Simulation summary

Compound; System; Functional; Result
TiCl(OH)₄⁻ (aq); singlet trigonal-bipyramidal complex; ωB97M-V/SMD//B3LYP-D4 with no outer waters; "intrinsic atomic orbital charge on Ti 1.47 e; intrinsic atomic orbital charge on the Cl ligand -0.72 e; mean intrinsic atomic orbital charge per hydroxide ligand -0.44 e; intrinsic atomic orbital charge on the most positive H 0.408 e"
[TiCl₂(H₂O)₄]²⁺ complex in water; octahedral, spin multiplicity 1; ωB97M-V/SMD//B3LYP-D4 with no outer waters; "intrinsic atomic orbital charge on Ti 1.35 e; mean intrinsic atomic orbital charge per Cl ligand -0.24 e; mean intrinsic atomic orbital charge per water ligand 0.28 e; intrinsic atomic orbital charge on the most positive H 0.470 e"